formula, symmetry, theory, remark, result
Ge₃Sn₆C, "R3m, #160", DFT-r2SCAN, -, lattice constant a 4.248 Å; lattice constant c 52.79 Å; density 5.690 g/cm³; mean distance to the nearest neighbour 2.506 Å; shortest distance from C to its first shell of neighbours 2.186 Å; longest distance from C to its first shell of neighbours 2.186 Å
Mg₂Cd₂Zn₂Te₅S, "C2, #5", DFT-PBEsol, doubtful, mean electronic relative permittivity 7.497; long-wavelength refractive index (mean over directions) 2.738
NbPtZn, "P6̄m2, #187", DFT-HSE06, without LO-TO splitting, highest zone-center phonon frequency 239 cm-1
SrMg₂P₂O₈, "P3̄, #147", DFT-HSE06, -, theoretical band gap 6.69 eV